DFT results

r²SCAN+U run on VOF2 in P1 finished: pressure coefficient of the band gap dE_g/dP = -50.1 meV/GPa, computed hydrostatic deformation potential of the gap (dE_g/dlnV) = 1.19 eV, computed slope of the minimum direct gap vs. ln(V/V_0) = 0.94 eV, d ln μ/d ln V of the magnetic moment μ = 0.03, bulk modulus under hydrostatic loading = 23.8 GPa